PET-OMAD-S (machine-learned potential) predicts that Sr2AgCuS4 (C2/m) has a cell volume per atom of 23.3 Å³/atom.
GGA-PBEsol predicts that AgPd2Pt5 (Amm2) has a mean Pd–neighbor distance (12 nearest neighbors) of 2.776 Å.
LDA gives rhombohedral Hf2BTe (#166) a formation energy per atom of -0.75 eV per atom.
PET-OMAD-S+D3(BJ) (machine-learned potential) predicts that CsKNa2Te2 (P-3m1) has a B0 of 18 GPa.
HSE predicts that monoclinic BaSr3Mg2As3P (#8) (remark: doubtful: it includes the strain energy of another functional's geometry) has an excess enthalpy over a mechanical mixture of Cm BaSr3Mg2As4 and Cm BaSr3Mg2P4 of -2.926 meV per atom.
TM gives hexagonal Mo4RuAlN2 (#187) (remark: doubtful: it includes the strain energy of another functional's geometry) a formation energy per atom of -0.18 eV per atom.
HSE12s predicts that monoclinic AgGeSeS2 (#12) (+3% biaxial (001) strain at constant perpendicular cell length) has a near-Fermi-level density of states (DOS, window half-width ≈ 0.2 eV) of 0.559 states/eV per atom.
GGA-PBEsol gives rhombohedral NaScBi2O6 (#146) (+3% biaxial (0001) strain at constant perpendicular cell length) (remark: doubtful) an ε∞ (isotropic average) of 7.523 and an isotropically averaged refractive index n(λ → ∞) of 2.743.
LDA predicts that tetragonal Ta3Mo5 (#99) has a near-Fermi-level density of states (DOS, window half-width ≈ 0.2 eV) of 0.546 states/eV per atom.
r2SCAN+SOC predicts that orthorhombic HfTiNb8 (#65) has a cell volume per atom of 18.3 Å³/atom.
r²SCAN predicts that Mg2SnSiP4 (I-4) (remark: doubtful) has a conduction-band effective mass of 0.48 m0.
r2SCAN+rVV10 gives orthorhombic SrN6 (#70) (at a pressure of 5 GPa) a cell volume per atom of 13.2 Å³/atom.
LDA predicts that hexagonal Ti3Ir2NiAl3 (#189) has a calculated band-gap energy of 0.00 eV.
Stillinger-Weber (force field) predicts that rhombohedral Cd4HgSSe4 (#160) (+1.6% biaxial (0001) strain at constant perpendicular cell length) has an E(ε) − E(0) of 5.594 meV per atom and a mean in-plane stress σ∥ (positive = tensile) of 2.003 GPa.
Experiment gives Ga2O3 (C2/m) a thermal conductivity of 21 W/(m K) (β). GGA-PBEsol gives β-gallium oxide (#12) a softest optical mode frequency at q = 0 (negative if unstable) of 106.0 cm^-1, a mean κ_lat (T = 300 K) of 16.19 W/mK and an orientation-averaged phonon thermal conductivity at room temperature for isotopically pure material of 16.35 W/mK.
LDA predicts that rhombohedral ScBi3Se6 (#160) has a cell volume per atom of 26.5 Å³/atom.